Simulation summary

At the TASK level, an O vacancy close to the o-HfO2(100)/a-SiO2 heterointerface (at a depth of 0.6 Å in amorphous SiO2 from interface 1, with 1 Hf and 1 Si nearest neighbors) (remark: one site in one model; shallow levels aren't counted; the carrier is trapped on other atoms nearby) shows a q_stable at EF = E_VBM of orthorhombic HfO2 of 2 e and a favoured charge state with the Fermi level at the conduction band edge of orthorhombic HfO2 of -2 e.